r2SCAN gives the Ca6LaPt3 (0001) surface (P63mc) a surface formation energy of 0.66 J/m2.
r²SCAN+rVV10 predicts that the TlBi2SbTe2I6 (112) surface (C2) has a surface formation energy of 0.21 J/m2.
r²SCAN+rVV10 gives the pyrite-type gold diantimonide (100) surface a surface formation energy of 0.58 J/m2.
r²SCAN+rVV10 predicts that the Be3P2Se2 (118) surface (I41/amd) (remark: may be polar) has a surface formation energy of 1.05 J/m2.
r2SCAN predicts that the Ta6Zn7 (01-12) surface (R-3m) has a surface formation energy of 2.39 J/m2.
r2SCAN gives the ordered Mg0.5Zn0.5Br2 (113) surface (P2/m) a surface formation energy of 0.12 J/m2.
r2SCAN gives the WSiC2 (0001) surface (P63mc) a surface formation energy of 2.53 J/m2.
r2SCAN predicts that the ordered BeSn0.5Si0.5P2 (112) surface (I-4) (remark: may be polar) has a surface formation energy of 1.20 J/m2.
r²SCAN+rVV10 gives the CaMgTe2 (10-14) surface (R-3m) a surface formation energy of 0.42 J/m2.
r2SCAN gives the LaAlF6 (10-10) surface (R-3m) a surface formation energy of 0.59 J/m2.
r2SCAN predicts that the (001) surface of SrOs2RhIrB4 (P2) has a surface formation energy of 2.08 J/m2.
r²SCAN+rVV10 predicts that the PbHfS3 (001) surface (Pnma) has a surface formation energy of 0.78 J/m2.
r2SCAN predicts that the ordered Ba1.5Sr0.5ScTaO6 (102) surface (P42/mcm) has a surface formation energy of 1.37 J/m2.
r2SCAN predicts that the (201) surface of HgAs2 (P43212) has a surface formation energy of 0.41 J/m2.
PBEsol gives the TiVC2 (010) surface (Pmmn) a surface formation energy of 1.61 J/m2.
r2SCAN gives the MAX-phase Ti2AlN (20-21) surface a surface formation energy of 2.00 J/m2.